Computed values

orthorhombic Ta5Pt3 (Cmmm) | PET-MAD-S 1.6 (machine-learned potential) (remark: without LO-TO splitting) | highest-frequency Γ mode without LO–TO splitting 196 cm^-1
cubic HfNi3 (Pm-3m), cell parameters taken from HfIr3 | PET-OMat-S (machine-learned potential) (remark: without LO-TO splitting) | highest-frequency Γ mode without LO–TO splitting 140 cm^-1
orthorhombic ordered Hf0.5Zr0.5VSn (Cmcm) | r²SCAN | electronic DOS in a window of about ±0.4 eV centered on the Fermi energy 0.638 states/eV per atom | maximum zone-centre phonon frequency ω_max of the modelled cell 278.5 cm^-1
rhombohedral GdYIr3Ga (R3m), P = 8 GPa | r²SCAN | lowest q = 0 optical phonon frequency ν_opt (minus sign if imaginary) 57.85 cm^-1
trigonal ZrSnSeTe3 (P3m1) | rev-vdW-DF2 (remark: doubtful: it includes the strain energy of another functional's geometry) | E_f -0.44 eV atom⁻¹
monoclinic Fe3Co2Ni (P2/m) | GGA-PBEsol | net magnetization 2.00 μB per atom
orthorhombic W2CSi (Pmm2) | HSE | E_f 0.15 eV atom⁻¹
rhombohedral Cu3VS3Te (R3m) | LDA+U (remark: without LO-TO splitting) | highest-frequency Γ mode without LO–TO splitting 456 cm^-1